First-principles data

RbKCaH₄ (I4mm, #107)
functional: r²SCAN
calculated smallest direct gap: 3.864 eV